BiCrBr₆ (C2, #5)
functional: r²SCAN+U+rVV10 shifted to the HSE06 gap
computed excess of the optical onset over the energy gap: 0.32 eV
threshold energy for direct absorption of 10 per micrometer: 3.33 eV
direct-transition absorption coefficient α(589 nm): 0.00 per μm
ideal solar cell efficiency for a 0.5 μm thick absorber with direct absorption only: 5.7 %

AcPdI (R-3m)
functional: r²SCAN+rVV10 shifted to the HSE06 gap
computed excess of the optical onset over the energy gap: 0.06 eV
threshold energy for direct absorption of 10 per micrometer: 0.69 eV
direct-transition absorption coefficient α(589 nm): 36 per μm
ideal solar cell efficiency for a 0.5 μm thick absorber with direct absorption only: 17.0 %